{"compound": "Pd₃Au₂Al", "space_group": "Cmmm, orthorhombic", "method": "r2SCAN", "C44 [GPa]": 73.2, "C55 [GPa]": 78.2, "C66 [GPa]": 29.6}